{"formula": "Pt3S2Se2Te2", "sg": "C2/m", "case": "neutral Pt interstitial, 27-atom cell, from the pure elements", "xc": "HSE06+D3(BJ)", "remark": "doubtful: it includes the strain energy of another functional's geometry", "defect formation enthalpy ΔH_f [eV]": 1.10}
{"formula": "tetragonal Fe2RhNi9", "sg": "P4/mmm, No. 123", "case": "neutral vacant Rh site, pure-element reservoirs, 48-atom supercell", "xc": "PET-OMat-S (machine-learned potential)", "defect formation enthalpy ΔH_f [eV]": 1.08}
{"formula": "tetragonal FePtNi2", "sg": "I4/mmm, No. 139", "case": "neutral vacant Fe site, pure-element reservoirs, 32-atom supercell", "xc": "SevenNet-l3i5 (machine-learned potential)", "defect formation enthalpy ΔH_f [eV]": 1.54}
{"formula": "Pd3NiSe4", "sg": "P42/m", "case": "neutral Ni vacancy, 32-atom cell, from the pure elements", "xc": "r2SCAN+rVV10", "defect formation enthalpy ΔH_f [eV]": 1.82}
{"formula": "MgRuAs", "sg": "P4/nmm", "case": "neutral Ru vacancy, 24-atom cell, from the pure elements", "xc": "SG4", "remark": "doubtful: it includes the strain energy of another functional's geometry", "defect formation enthalpy ΔH_f [eV]": 0.65}
{"formula": "hexagonal Mn10Ge3Si3", "sg": "P-62m, No. 189", "case": "neutral vacant Mn site (next to 3 Ge, 10 Mn and 2 Si), pure-element reservoirs, 32-atom supercell", "xc": "MACE-MPA-0 (machine-learned potential)", "defect formation enthalpy ΔH_f [eV]": 0.70}
{"formula": "rhombohedral In7P3As4", "sg": "R3m, No. 160", "case": "neutral vacant In site (site 4 of 7), pure-element reservoirs, 42-atom supercell", "xc": "DFT (r2SCAN)", "defect formation enthalpy ΔH_f [eV]": 4.01}
{"formula": "Y2Pt4InGa3", "sg": "P-4m2", "case": "neutral Ga vacancy (5-fold site), 30-atom cell, from the pure elements", "xc": "hybrid DFT (HSE06)", "remark": "doubtful: it includes the strain energy of another functional's geometry", "defect formation enthalpy ΔH_f [eV]": 2.20}
{"formula": "CaCu2Zn9", "sg": "P6/mmm", "case": "neutral Zn vacancy (8-fold site), 36-atom cell, from the pure elements", "xc": "DFT (LDA)", "remark": "doubtful: it includes the strain energy of another functional's geometry", "defect formation enthalpy ΔH_f [eV]": 1.56}
{"formula": "orthorhombic Nb5Te", "sg": "Cmmm, No. 65", "case": "neutral vacant Nb site (site 3 of 3), Nb-rich limit, 24-atom supercell", "xc": "DFT-PBEsol", "defect formation enthalpy ΔH_f [eV]": 2.92}
{"formula": "rhombohedral Ti2CuAl3", "sg": "R-3m, No. 166", "case": "neutral vacant Cu site, pure-element reservoirs, 48-atom supercell", "xc": "BEEF-vdW", "remark": "doubtful: it includes the strain energy of another functional's geometry", "defect formation enthalpy ΔH_f [eV]": 1.68}
{"formula": "trigonal RuCu8Al3", "sg": "P3m1, No. 156", "case": "neutral Al on the Cu site (site 2 of 8), pure-element reservoirs, 36-atom supercell", "xc": "PET-MAD-S 1.6 (machine-learned potential)", "defect formation enthalpy ΔH_f [eV]": -0.57}
{"formula": "trigonal KAg3CdC6N6", "sg": "P312, No. 149", "case": "neutral vacant C site, pure-element reservoirs, 34-atom supercell", "xc": "r2SCAN+rVV10", "remark": "doubtful: it includes the strain energy of another functional's geometry", "defect formation enthalpy ΔH_f [eV]": 3.40}
{"formula": "tetragonal PtPd9Au2", "sg": "P4/mmm, No. 123", "case": "neutral vacant Pd site (site 3 of 4), pure-element reservoirs, 24-atom supercell", "xc": "PET-OMat-S (machine-learned potential)", "defect formation enthalpy ΔH_f [eV]": 0.98}
{"formula": "tetragonal WPdNi6", "sg": "P4/mmm, No. 123", "case": "neutral vacant Ni site (next to 8 Ni and 4 Pd), pure-element reservoirs, 32-atom supercell", "xc": "DFT-PBEsol", "defect formation enthalpy ΔH_f [eV]": 1.66}
{"formula": "cubic GdAgCu4", "sg": "F-43m, No. 216", "case": "neutral Ag on the Cu site, pure-element reservoirs, 24-atom supercell", "xc": "hybrid DFT (HSE06)", "remark": "doubtful: it includes the strain energy of another functional's geometry", "defect formation enthalpy ΔH_f [eV]": 0.54}
{"formula": "tetragonal RbCuC2", "sg": "P4_2/mmc, No. 131", "case": "neutral vacant Cu site, pure-element reservoirs, 32-atom supercell", "xc": "hybrid DFT (HSE06)", "remark": "doubtful: it includes the strain energy of another functional's geometry", "defect formation enthalpy ΔH_f [eV]": 3.95}
{"formula": "CsCl-type LaIn", "case": "neutral La on the In site, In-rich limit, 32-atom supercell", "xc": "vdW-DF-cx", "remark": "doubtful: it includes the strain energy of another functional's geometry", "defect formation enthalpy ΔH_f [eV]": 2.35}
{"formula": "rocksalt ScN", "case": "neutral vacant Sc site, N-rich limit, 32-atom supercell", "xc": "TPSS", "remark": "doubtful: it includes the strain energy of another functional's geometry", "defect formation enthalpy ΔH_f [eV]": 5.57}
{"formula": "SrCoAsO6", "sg": "P312", "case": "neutral Co interstitial, 27-atom cell, from the pure elements", "xc": "DFT-PBEsol", "defect formation enthalpy ΔH_f [eV]": -3.46}
{"formula": "monoclinic La4CoSnBi", "sg": "P2_1/m, No. 11", "case": "neutral vacant Sn site, pure-element reservoirs, 28-atom supercell", "xc": "hybrid DFT (HSE06)", "remark": "doubtful: it includes the strain energy of another functional's geometry", "defect formation enthalpy ΔH_f [eV]": 3.11}
{"formula": "SrTa3O6", "sg": "R3m", "case": "neutral Sr vacancy, 50-atom cell, from the pure elements", "xc": "DFT (r2SCAN)", "defect formation enthalpy ΔH_f [eV]": -3.02}
{"formula": "tetragonal Ca2MgAu3Al4", "sg": "P-4m2, No. 115", "case": "neutral Mg on the Al site (site 2 of 3), pure-element reservoirs, 30-atom supercell", "xc": "PET-OMat-S (machine-learned potential)", "defect formation enthalpy ΔH_f [eV]": 0.15}
{"formula": "TiRuIrSn", "sg": "I-4m2", "case": "neutral Ir-on-Ru antisite, 32-atom cell, from the pure elements", "xc": "hybrid DFT (HSE06)", "remark": "doubtful: it includes the strain energy of another functional's geometry", "defect formation enthalpy ΔH_f [eV]": -0.14}
{"formula": "trigonal Nb3WSi2C6", "sg": "P3m1, No. 156", "case": "neutral vacant C site (site 5 of 6), pure-element reservoirs, 36-atom supercell", "xc": "DFT-PBEsol", "defect formation enthalpy ΔH_f [eV]": 1.27}
{"formula": "rhombohedral MgZn7O8", "sg": "R3m, No. 160", "case": "neutral vacant O site (site 2 of 8), pure-element reservoirs, 48-atom supercell", "xc": "BEEF-vdW", "remark": "doubtful: it includes the strain energy of another functional's geometry", "defect formation enthalpy ΔH_f [eV]": 3.47}
{"formula": "Ta4CoSi", "sg": "P4/mcc", "case": "neutral Ta vacancy, 24-atom cell, from the pure elements", "xc": "DFT (r2SCAN)", "defect formation enthalpy ΔH_f [eV]": 3.88}
{"formula": "trigonal CsNaHgF6", "sg": "P312, No. 149", "case": "neutral O interstitial, pure-element reservoirs, 27-atom supercell", "xc": "SevenNet-l3i5 (machine-learned potential)", "defect formation enthalpy ΔH_f [eV]": 1.34}
{"formula": "VNi6Si", "sg": "P4/mmm", "case": "neutral Ni-on-Si antisite, 32-atom cell, from the pure elements", "xc": "r2SCAN+rVV10", "remark": "doubtful: it includes the strain energy of another functional's geometry", "defect formation enthalpy ΔH_f [eV]": 1.59}
{"formula": "monoclinic In4P2AsSb", "sg": "Pm, No. 6", "case": "neutral vacant P site (site 4 of 4), pure-element reservoirs, 32-atom supercell", "xc": "BEEF-vdW", "remark": "doubtful: it includes the strain energy of another functional's geometry", "defect formation enthalpy ΔH_f [eV]": 1.72}
{"formula": "tetragonal AlHfNbO6", "sg": "P4_2nm, No. 102", "case": "neutral Nb on the Hf site, pure-element reservoirs, 36-atom supercell", "xc": "PET-OMat-S (machine-learned potential)", "defect formation enthalpy ΔH_f [eV]": 2.87}
{"formula": "body-centered cubic Na", "case": "neutral C interstitial, pure-element reservoirs, 32-atom supercell", "xc": "hybrid DFT (HSE06)", "remark": "doubtful: it includes the strain energy of another functional's geometry", "defect formation enthalpy ΔH_f [eV]": 4.23}